Task: estimate the PBEsol result for orthorhombic Ta3N5 (+6.75% shear, axes [001] and [010]).
Answer: energy relative to the unstrained cell 22.12 meV/atom and shear stress 8.177 GPa

Q: What does HSE06 give for Ta5Al (space group C2/m) (at 9 GPa)?
A: The calculated band gap is 0.00 eV.

Task: estimate the MACE-MPA-0 (machine-learned potential) result for Cu4CdS5 (space group I-4) (remark: without LO-TO splitting).
Answer: highest zone-center phonon frequency 289 cm⁻¹

Q: What does MACE-MPA-0 (machine-learned potential) give for AlVCr (space group I4mm)?
A: The shear modulus (Hill average) is 91.14 GPa, the Young's modulus (Hill average) is 229.7 GPa, the elastic constant C11 is 268.2 GPa, the elastic constant C12 is 109.9 GPa, the elastic constant C13 is 104.7 GPa and the elastic constant C33 is 261.7 GPa.

Task: estimate the LC-ωPBE result for Mg2GeSe4 (space group Fd-3m) (remark: doubtful: the cell may not be fully relaxed).
Answer: volume 22.1 Å³ per atom

Q: What does r²SCAN give for ZnIr2Hf2 (space group P4/mbm)?
A: The volume is 17.9 Å³ per atom.

Task: estimate the BEEF-vdW result for Pd15Nb2HfSi3 (space group Cmmm).
Answer: density of states within about 0.4 eV of the Fermi level 0.649 states/eV per atom

Task: estimate the r²SCAN+SOC result for PbSiP2 (space group I-42d).
Answer: formation energy -0.02 eV per atom

Q: What does EAM (force field) give for WAl5 (space group R32) (-1% biaxial strain in the (10-10) plane)?
A: The volume is 16.9 Å³ per atom.

Task: estimate the r²SCAN result for AgCo7Ta4 (space group R-3m) (under uniaxial strain of -3% in the [1-100] direction, other dimensions fixed).
Answer: mean distance to the nearest neighbour 2.469 Å, shortest distance from Co to its first shell of neighbours 2.313 Å and longest distance from Co to its first shell of neighbours 2.531 Å

Task: estimate the MACE-MPA-0 (machine-learned potential) result for Cu4AuLa (space group F-43m).
Answer: shear modulus (Hill average) 30.00 GPa, Young's modulus (Hill average) 81.15 GPa, elastic constant C11 125.7 GPa, elastic constant C12 74.57 GPa, elastic constant C44 33.38 GPa and Poisson's ratio (Hill average) 0.352

Q: What does r²SCAN+D4 give for CS2 (space group Pna21) (at 1.5 GPa) (remark: doubtful: it includes the strain energy of another functional's geometry)?
A: The enthalpy relative to the Pnma structure is 5.67 meV/atom.